Computed values

sederholmite (NiSe) (-2% biaxial strain in the (11-20) plane) was studied in DFT (LDA), where its strain along the (11-20) plane normal equals 2.488 %.